Computed values

stannite copper zinc germanium sulfide (No. 121), with the lattice vectors of Cu2ZnSnS4; PBEsol; ⟨dNN⟩: 2.317 angstrom; average distance from the Ge site to its 4 nearest neighbors: 2.305 angstrom
GaInN2 (No. 156), sheared by +4.5% between the [11-20] and [1-100] axes; PBE; ⟨dNN⟩: 2.025 angstrom; shortest bond length from N to its first coordination sphere: 1.947 angstrom; distance from N to its farthest first-shell neighbor: 2.200 angstrom
TiMg2SiO6 (No. 8), with the lattice vectors of Mg2SiGeO6; r²SCAN; ⟨dNN⟩: 1.765 angstrom; average distance from the Ti site to its 4 nearest neighbors: 1.796 angstrom
SnHfTe4, two-dimensional crystal; PBEsol; ⟨dNN⟩: 2.873 angstrom; separation of the outermost nuclei along the surface normal: 3.536 angstrom; a-axis length: 3.908 angstrom; unit cell dimension b: 7.121 angstrom; average distance from the Te site to its 3 nearest neighbors: 2.912 angstrom
MoVN2 (No. 166), with the lattice vectors of TaMoN2; PBE; ⟨dNN⟩: 2.174 angstrom; average distance from the V site to its 6 nearest neighbors: 2.154 angstrom
wurtzite magnesium oxide (No. 186), sheared by +3.6% between the [1-100] and [0001] axes; PBE; ⟨dNN⟩: 1.987 angstrom; shortest bond length from O to its first coordination sphere: 1.986 angstrom; distance from O to its farthest first-shell neighbor: 2.005 angstrom
Al4InSb5 (No. 8), with the lattice vectors of InGa4Sb5; r²SCAN; ⟨dNN⟩: 2.674 angstrom; average distance from the Al site to its 4 nearest neighbors: 2.668 angstrom
titanium dioxide (TiO2) (No. 137), with the lattice vectors of HfO2; LDA; ⟨dNN⟩: 1.936 angstrom; average distance from the Ti site to its 8 nearest neighbors: 2.206 angstrom
B2NSb (No. 156), (0001) plane strained biaxially by +2%, remaining dimensions unchanged; PBE; ⟨dNN⟩: 1.810 angstrom; shortest bond length from N to its first coordination sphere: 1.547 angstrom; distance from N to its farthest first-shell neighbor: 1.547 angstrom
cubic potassium hexabromoplatinate(IV), sheared by +1.2% between the [110] and [001] axes; r²SCAN; ⟨dNN⟩: 2.743 angstrom; shortest bond length from Pt to its first coordination sphere: 2.484 angstrom; distance from Pt to its farthest first-shell neighbor: 2.484 angstrom
Al2Ga3InP6 (No. 115), (110) plane strained biaxially by -3%, remaining dimensions unchanged; PBEsol; ⟨dNN⟩: 2.331 angstrom; shortest bond length from Al to its first coordination sphere: 2.324 angstrom; distance from Al to its farthest first-shell neighbor: 2.324 angstrom
MnI2 (C2/m), +3.6% uniaxial strain along [010], other dimensions held; rev-vdW-DF2; ⟨dNN⟩: 2.883 angstrom; shortest bond length from Mn to its first coordination sphere: 2.883 angstrom; distance from Mn to its farthest first-shell neighbor: 2.916 angstrom